First-principles data

PBEsol predicts that B4 magnesium oxide (+3% isotropic strain within the (11-20) plane) has a static dielectric constant of 6. In experiments on unstrained MgO (Fm-3m), the static permittivity is 10 (298 K).
PBE predicts that gamma-silicon nitride (+1% isotropic strain within the (001) plane) has a static dielectric constant of 13. Measurements on unstrained Si3N4 (phase not stated) find a static permittivity of 7 (298 K).
LDA predicts that InAlN2 [#156] (+1.5% isotropic strain within the (0001) plane) (remark: doubtful) has a static dielectric constant of 11.
PBEsol gives Na3OCl [#221] (-1% isotropic strain within the (111) plane) a static dielectric constant of 15.
PBE gives CdS (cadmium sulfide) [#186] (at 0.5 GPa) (remark: doubtful) a static dielectric constant of 10. As measured, CdS (wurtzite, zincblende) at ambient pressure has a static permittivity of 8.9 (300 K).
PBE predicts that cubic perovskite RbZnF3 [Pm-3m] has a static dielectric constant of 9.
PBE gives w-BN [P63mc] (-1.2% uniaxial strain along [1-100]) a static dielectric constant of 7. Experiment gives unstrained BN (phase not stated) a static permittivity of 4 (ceramic, hot-pressed, approximate).
PBEsol gives Al4PSb2As [#6] (remark: doubtful) a static dielectric constant of 13.
PBEsol gives rutile hafnium oxide (+1.6% isotropic strain within the (001) plane) a static dielectric constant of 28. Experimentally, HfO2 (phase not stated) has a static permittivity of 25 (gate dielectric).
PBE+D3(BJ) predicts that Ga2SeS [R3m] (+2.25% shear strain between [1-100] and [0001]) (remark: doubtful) has a static dielectric constant of 10.
PBEsol gives GaAl3N4 [#215] (+1.6% isotropic strain within the (001) plane) a static dielectric constant of 9.
PBEsol gives BaMg2P2 [#164] (+2.25% isotropic strain within the (0001) plane) a static dielectric constant of 16.
PBEsol predicts that Sc3InGa2N6 [#156] (-2.4% isotropic strain within the (0001) plane) has a static dielectric constant of 39.
PBE predicts that AgBr [F-43m] (+1.5% biaxial strain in the (001) plane) (remark: doubtful) has a static dielectric constant of 8. Measurements on unstrained AgBr (Fm-3m) find a static permittivity of 12.2 (293 K).
PBE+D3(BJ) predicts that graphane (CH) [#164] (shear strain of +3% between the [11-20] and [1-100] directions) has a static dielectric constant of 4.
r2SCAN gives GeSi5N8 [#6] (-1.2% isotropic strain within the (100) plane) a static dielectric constant of 8.
PBEsol gives β-NaS [P63/mmc] (+1.5% biaxial strain in the (11-20) plane) (remark: doubtful) a static dielectric constant of 8.
PBE+D3(BJ) predicts that HfAsI [P3m1] has a static dielectric constant of 20.
r2SCAN gives InGa2Al3N6 [#156] (-2.4% isotropic strain within the (10-10) plane) a static dielectric constant of 9.
PBEsol predicts that antifluorite potassium selenide [#225] (ε_biax = +3% in the (001) plane, all other strains zero) has a static dielectric constant of 7.
PBE predicts that 3C-gallium phosphide (constrained to the AlP lattice) has a static dielectric constant of 13. In the lab, unstrained GaP (zincblende, F-43m) shows a static permittivity of 11.1 (298 K).
r2SCAN predicts that HfSiO4 (hafnium silicate) [#3] has a static dielectric constant of 6. Measurements on HfSiO4 (amorphous) find a static permittivity of 11.
r2SCAN gives YScSi2O7 [#5] a static dielectric constant of 10.
LDA gives TiSnS4 [#82] (remark: doubtful) a static dielectric constant of 14.
PBE+D3(BJ) predicts that InGaS2 [#164] (remark: doubtful) has a static dielectric constant of 9.
PBE gives ScGaO3 [#155] a static dielectric constant of 20.
PBE gives NaLiNb2O6 [#146] a static dielectric constant of 36.
PBE predicts that MgZnO2 [#156] (+2% isotropic strain within the (10-10) plane) has a static dielectric constant of 8.
PBEsol gives InGaAl2N4 [#111] a static dielectric constant of 10.
PBEsol predicts that Al3P2As [Imm2] has a static dielectric constant of 11.
PBEsol gives rutile titanium dioxide [#136] (-2.4% isotropic strain within the (100) plane) a static dielectric constant of 188. As measured, unstrained TiO2 (rutile, P42/mnm) has a static permittivity of 114 (powder state).
PBEsol gives GeSi13 [#146] a static dielectric constant of 14.